Q: What does optB88-vdW//rev-vdW-DF2 give for the dissociation step *Al(CH₂CHCH₂)Cl → *AlCl + *CH₂CHCH₂ on the (110) facet of CoAl terminated by both Al and Co (remark: this method puts whole depositions too far uphill)?
A: The energy of reaction with all species adsorbed separately is -0.26 eV.

Task: estimate the optB88-vdW//r2SCAN+rVV10 result for trihydrido(trimethylamine)aluminium adsorbed on bare Cu(111) slab (cell footprint 0.88 nm²) (remark: not checked against measurements).
Answer: non-dissociative adsorption energy (negative if bound) -1.42 eV

Task: estimate the HSE result for the oxygen vacancy (V_O) in rhombohedral perovskite LaAlO₃ (ground-state configuration in each charge state) (remark: rough, as the host's stress is far from linear; not checked against measurements).
Answer: lowest eigenvalue of the elastic dipole tensor in charge state 0 (positive for lattice expansion) -4.7 eV, middle principal value of the elastic dipole tensor P_ij at q = 0 (positive = expands the crystal) -0.1 eV and largest principal value of the elastic dipole tensor in charge state 0 (positive for lattice expansion) 0.2 eV

Q: What does HSE give for interstitial molecular O₂ in amorphous indium zinc oxide (In:Zn = 1:1) (at a site beside a void where it rests at charge 0 as a triplet O2 molecule, with O bonded to In at 2.60 Å, and O bonded to Zn at 2.29 Å, Zn at 2.40 Å, Fermi level at the conduction band minimum, against O2 gas) (remark: a learned potential made the glass; not checked against measurements, and a related check on crystals missed; without dispersion; one site in one model; includes a lasting rearrangement of the glass)?
A: The energy required to form the defect in charge state -1 is 1.06 eV.

Q: What does optB88-vdW//rev-vdW-DF2 give for Ta(NH)I(ads) → TaI(ads) + NH(ads) on ε-TaN(101̄1) (N termination) (remark: the same calculation in rev-vdW-DF2 missed its lab check; the saddle has no imaginary mode on a rigid slab)?
A: The reaction barrier measured from the adsorbed reactant is 0.82 eV.

Q: What does LDA on rescaled PBEsol geometries give for the step along [-111] on the (211) surface of Mo (space group Im-3m) (unreconstructed, one layer high, from the vicinal (523) surface with terraces 11.1 Å wide) (remark: such dipoles came out smaller than the few measured ones)?
A: The electric dipole moment of one repeat length of step (positive for work function change ΔΦ < 0) is -0.047 D.

Task: estimate the r2SCAN-D4//ωB97X-D3(BJ) result for dissociative electron capture by gaseous NbOF₃ to give NbOF₂ + F⁻ (remark: not checked against measurements).
Answer: thermodynamic energy threshold E_thr at 0 K 3.02 eV

Task: estimate the RPBE//rev-vdW-DF2 result for CH₃F* → CH₃* + F* on N/Ti-terminated TiN(100).
Answer: reaction barrier measured from the adsorbed reactant 0.63 eV and energy of the activated complex relative to the reactant in the gas phase 0.70 eV

Q: What does ωB97M-V//PBE0-D3(BJ) give for the gas-phase reaction MoCpMe(CO)3 → MoCp(CO)3 + Me?
A: The bond-breaking enthalpy at 298 K is 193.4 kJ/mol, the ΔG (298 K, 1 bar) is 143 kJ/mol, the ΔG (500 K, 1 bar) is 108 kJ/mol and the ΔG (700 K, 1 bar) is 74 kJ/mol.

Task: estimate the PBEsol ΔSCF on r2SCAN+rVV10 geometries result for an N atom (in C9H24N3Zr; bonded to 2 C and Zr) of the adsorbed product of the step O-H* + Zr(NEtMe)4 → O-Zr(NEtMe)3* + HNEtMe on hydroxylated m-ZrO₂(1̄11) slab with 4.5 bridge-bonded OH per nm² of surface (surface coverage 0.75 nm⁻²) (remark: its lab check passed, but had no case like this; the product may have lower forms).
Answer: N 1s BE (vs. E_vac of the adsorbate-free surface, one-point calibration to experiment) 402.29 eV

Q: What does HSE06 on r2SCAN+rVV10 geometries give for non-polar orthorhombic (Pbcn) HfO2 with Ce on 6.25% of the cation sites (clamped to the polar phase's (111) plane at +1% biaxial strain, in its own lowest orientation, one quasi-random Hf30Ce2O64 cell) (remark: not checked against measurements)?
A: The E_HOMO − E_HOMO(polar Pca2_1 film), anion-aligned is -0.21 eV and the lowest unoccupied level relative to that of the polar Pca21 film, aligned at the anions is -0.12 eV.

Q: What does PBEsol on r2SCAN+rVV10 geometries give for a rutile cell of 8 TiO₂ formula units with 1 Ti replaced with Zn and 1 O atom removed (lowest-energy configuration found, relaxed to zero stress, space group Cm, parent rutile axes with a ≤ b) (remark: this method missed its lab check)?
A: The a-axis high-frequency permittivity ε_∞ is 6.31, the electronic dielectric constant ε_∞ along b is 6.31 and the optical dielectric constant along the c axis is 7.10.